Task: estimate the DFT-PBEsol result for the Mg-La-Zn compound Mg2LaZn2 (I4/mmm) (biaxial ε∥ = -2%, (110) plane).
Answer: density of states within about 0.2 eV of the Fermi level 0.882 states/eV per atom, energy relative to the unstrained cell 5.859 meV/atom and mean in-plane stress, positive in tension -2.065 GPa

Q: What does DFT-PBEsol give for AlB2-type niobium diboride (biaxial ε∥ = +1.6%, (10-10) plane)?
A: The lowest optical phonon at the zone centre (negative if imaginary) is 398.3 cm⁻¹.

Task: estimate the DFT-r2SCAN result for Al5P2AsN2 (I-4m2) (under 1.5 GPa pressure).
Answer: lowest optical phonon at the zone centre (negative if imaginary) 85.68 cm⁻¹, mean electronic relative permittivity 7.106 and long-wavelength refractive index (mean over directions) 2.666

Task: estimate the DFT-r2SCAN result for Mg2Cd4SeTe5 (P3m1).
Answer: mean electron effective mass 0.14 electron masses

Task: estimate the DFT-PBEsol result for MoAl (Cmmm).
Answer: bulk modulus 190 GPa

Task: estimate the optB88-vdW result for the lanthanum copper sulfide LaCuS2 (P3m1) ([0001]–[1-100] shear strain: +2.25%).
Answer: energy relative to the unstrained cell 0.545 meV/atom and shear stress 0.304 GPa

Task: estimate the DFT-PBEsol result for the Cu-In-Sn compound Cu10InSn (C2/m) (remark: doubtful: it relaxed to a cell whose proportions differ from the given one's by over 8%).
Answer: density of states within about 0.4 eV of the Fermi level 0.286 states/eV per atom, highest zone-centre vibration of the computed cell 240.2 cm⁻¹ and energy of mixing from Cu5Sn and Cu5In in the Cmmm structure -1.923 meV/atom

Task: estimate the DFT-r2SCAN result for Mg3Be3Se4Te2 (P3m1) (constrained to the Cd3Be3Se4Te2 lattice).
Answer: mean distance to the nearest neighbour 2.424 Å and mean distance from the Mg site to its 4 nearest neighbours 2.624 Å